{"compound": "low-density amorphous structure of InGaZnO4 at 5.53 grams per cubic centimetre", "system": "Zn atom (bonded to 4 O; 3.98 Å from the defect) at an O vacancy holding two H (charge 0; as two H on metals; the missing O was bonded to 2 In and 1 Zn; nearest metals In at 2.0 Å, Zn at 2.1 Å, In at 2.1 Å, Zn at 3.6 Å and Zn at 3.6 Å)", "method": "HSE06 on r2SCAN geometries", "remark": "such values missed their lab check; a learned potential made the glass", "electric quadrupole interaction constant C_Q(⁶⁷Zn) [MHz]": 24.5}